formula	symmetry	method	bulk modulus [GPa]
ZnInON	Pca21	r²SCAN	137